Calculated properties

trigonal Ti2VCN2 in P3m1, No. 156 / LDA (remark: doubtful: it includes the strain energy of another functional's geometry) / ΔEf: -1.64 eV/atom
trigonal PbSi5 in P3m1, No. 156 / LDA / average DOS within approximately ±0.4 eV of the Fermi level: 0.140 states/eV per atom
monoclinic Ti2GeSi3 (100) surface in C2, No. 5, 6.3 Å thick / PBEsol / surface formation energy: 1.99 J m⁻²
Cr3Si in Pm-3n / PBEsol / lattice parameter a: 4.465 Å [expt.: a = 4.558 Å (cubic)]
Ti3CN2 in Immm / PBEsol / lattice parameter a: 2.992 Å / b: 4.227 Å / c-axis lattice parameter: 8.997 Å / density: 5.359 g/cm^3 / mean nearest-neighbor separation: 2.110 Å / min. internuclear distance: 2.107 Å
monoclinic GaAl5 (100) surface in C2/m, No. 12, 12.0 Å thick / PBEsol / work function Φ: 4.25 eV
tetragonal Ba2IrO4 in I4/mmm, No. 139 / LDA / average DOS within approximately ±0.2 eV of the Fermi level: 0.477 states/eV per atom
Sc2TiSiO7 in Cm, (010) surface, 4.3 Å film / PBE / EA: 2.07 eV
OsO2 in P42/mnm, (001) surface, 8.0 Å film / LDA / work function Φ: 4.42 eV
PtS2 in Pa-3, (111) surface, 10.1 Å film / PBEsol / EA: 5.89 eV
BaCa in Pm-3m, (110) surface, 13.1 Å film / WC / work function Φ: 1.11 eV
tetragonal MoB (110) surface in I4_1/amd, No. 141, 6.5 Å thick / LDA / mean nearest-neighbor separation: 1.985 Å / separation of the film's two opposite outermost atomic planes: 5.308 Å / min. internuclear distance: 1.748 Å
chalcopyrite CuInS2 (110) surface, 7.9 Å thick / PBE / calculated Eg: 0.68 eV [expt.: bulk CuInS2 (chalcopyrite, I-42d): band gap 1.55 eV (direct)]
monoclinic In5P2AsSb2 in Cm, No. 8 / PBEsol / ΔEf: -0.12 eV/atom
monoclinic WMoN (110) surface in P2/m, No. 10, 7.4 Å thick / MACE-MPA-0 (machine-learned potential) / surface formation energy: 1.84 J m⁻²
MgAl in Fd-3m, (001) surface, 8.5 Å film / MEAM (force field) / surface formation energy: 0.71 J m⁻²
rhombohedral InGaMgO4 in R3m, No. 160 / PBEsol / volume per atom: 11.7 A^3/atom
InS in P63/mmc / PBE+D3(BJ) / lattice parameter a: 3.869 Å / c-axis lattice parameter: 16.12 Å / density: 4.667 g/cm^3 / mean nearest-neighbor separation: 2.528 Å / average interlayer distance d: 8.062 Å [expt.: InS (Pnnm): density 5.18 g/cm³]
beta-ThNi2P2 / r²SCAN / ΔEf: -1.08 eV/atom
orthorhombic FeNiB2 in Pmc2_1, No. 26, sulfur substituting for boron (site 1 of 2), doped with 6.25% sulfur / PBE / lattice parameter a: 3.049 Å / b: 3.949 Å / c-axis lattice parameter: 5.416 Å / mean dopant-site bond length (CN = 2): 2.030 Å / volume change per atom: 3.194 %
CoCu4, (100)-oriented film, around 7 Å thick, {211} surface in the parent cubic setting, substitutional Al on the outermost Cu sites / PBEsol / mean nearest-neighbor separation: 2.463 Å / thickness d from the bottommost to the topmost atom: 6.535 Å / first-neighbor distance from a substitutional site to the film's host atoms: 2.451 Å
tetragonal InBi (001) surface in P4/nmm, No. 129, 9.7 Å thick / PBEsol / work function Φ: 4.36 eV
tetragonal BaCu2As2 in I4/mmm, No. 139, palladium substituting for copper, site fraction 1/10 / PBEsol / lattice parameter a: 4.204 Å / c-axis lattice parameter: 11.28 Å / mean dopant-site bond length (CN = 4): 2.503 Å / volume change per atom: 0.543 %
CdSb2 in Pna21, (100) surface, 17.0 Å film / r²SCAN / mean nearest-neighbor separation: 2.807 Å / separation of the film's two opposite outermost atomic planes: 14.84 Å / min. internuclear distance: 2.797 Å